BLYP predicts that PoAlGaO4 in I-4m2 has an effective mass of electrons of 0.49 mₑ.
HSE06 gives trigonal Zn4STe3 in #156 an enthalpy of formation of -0.64 eV per atom.
HSE06 gives trigonal AlGa3P2Sb2 in #156 an enthalpy of formation of -0.30 eV per atom.
r2SCAN+rVV10 gives orthorhombic CdPbS2 in #38 an enthalpy of formation of -0.60 eV per atom.